Simulation summary

| compound | space group | case | functional | electron affinity [eV] |
|---|---|---|---|---|
| Hf1 S4 Zr1(010) surface | P2$_1$/c | thickness t = 9.4 Å | DFT-PBEsol | 5.64 |